First-principles data

With r2SCAN, we obtain for hexagonal Th1 Zn2 (P6/mmm) a C11 of 156 GPa, a C12 of 51.1 GPa, a C13 of 66.7 GPa, a C33 of 79.4 GPa and a C44 of 29.7 GPa.
Calculations on triclinic F6 In2 Mn1 (P-1) with r²SCAN+U yield a rate of change of the band gap with pressure of 49.3 meV/GPa, a calculated bandgap volume deformation potential αV of -2.68 eV, a calculated volume deformation potential of the minimum direct band gap of -2.27 eV, a volume scaling exponent of the magnetic moment of 0.00 and a bulk modulus of elasticity of 54.5 GPa.